At the ωB97M-V//ωB97X-D3(BJ) level, gaseous RuOF4⁻ (anion of: tetrafluorooxoruthenium) (remark: a ground state's spin is unsure) shows a multiplicity of the most stable spin state of 2.

At the ωB97M-V//ωB97X-D3(BJ) level, gaseous Rh(NO) (name: nitrosylrhodium) shows a multiplicity of the most stable spin state of 1.